vdW-DF-cx run on HfTi5N6 in P4/mmm finished: electronic DOS in a window of about ±0.4 eV centered on the Fermi energy = 0.397 states/eV per atom
MACE-MPA-0 (machine-learned potential) run on ZrGa2 in Cmcm finished: lowest q = 0 optical phonon frequency ν_opt (minus sign if imaginary) = 80.31 1/cm
TM run on BaMgAl in I4/mmm, +2% uniaxial strain along [110], other dimensions held finished: electronic DOS in a window of about ±0.2 eV centered on the Fermi energy = 0.693 states/eV per atom, total energy per atom referenced to zero strain = 2.144 meV per atom, stress along the uniaxial loading direction (positive for tension) = 1.114 GPa
HSEsol run on MgCu5 in P-62m finished: mean atomic volume = 12.5 A^3/atom
TASK run on CaZn4S5 in I-4m2 finished: reciprocal of the direction-averaged inverse hole effective mass = 0.899 m_0
DFT (r2SCAN) run on CaPbS2 in R-3m finished: static dielectric constant = 29.4
HISS+SOC run on PtLiAgSb in F-43m finished: electronic DOS in a window of about ±0.2 eV centered on the Fermi energy = 0.258 states/eV per atom, average Fermi velocity = 9.316 10⁵ m/s
optB86b-vdW run on Pt2P3N in P21 (remark: doubtful: the gap is so narrow that the bands may be inverted) finished: reciprocal of the direction-averaged inverse hole effective mass = 0.240 m_0